Within r2SCAN, an O atom (bonded to 2 In and 1 Ga; 2.99 Å from the defect) at an O vacancy holding one H (charge +1; as H on metal; the missing O was bonded to 2 In and 1 Zn; nearest metals Zn at 1.9 Å, In at 2.1 Å, In at 2.3 Å, Ga at 3.2 Å and Ga at 3.3 Å) in a-InGaZnO4 cooled at a rate of 270 × 10¹² K/s (remark: not checked against measurements; a learned potential made the glass; without the cell's charged background, about 0.2 eV higher per unit of positive charge; with the core hole its sign may differ) is found to have an initial-state contribution to the O 1s binding energy shift from the average over O atoms in the defect-free film of 0.09 eV and an O 1s binding energy shift without final-state effects, relative to the same atom in the absence of the defect of 0.27 eV.